Simulation summary

According to HSE06 hybrid DFT, an O vacancy–H complex near the amorphous Al2O3/bixbyite In2O3(001) interface (0.0 Å deep in a-Al2O3, measured from interface 2) (remark: one site in one model; the passivant doesn't stay bonded at the defect; includes a wider rearrangement of the stack; its depth differs with its charge; this method missed its lab check) has a +3/+1 thermodynamic transition level with respect to the VBM of bixbyite In2O3 of 2.38 eV.